DFT results

SiO2 on 4H-SiC(1-100), O atom (bonded to 1 H at 1.04 Å and 2 Si at 1.74 to 1.79 Å; bonded to the added H; 0.4 Å into the amorphous SiO2 from the interface) at interstitial H (charge +1; 1.3 Å into the amorphous SiO2 from the interface) in a stack
functional: HSE06
remark: one small model of the interface
intrinsic-atomic-orbital (IAO) charge of O (ground state): -0.75 e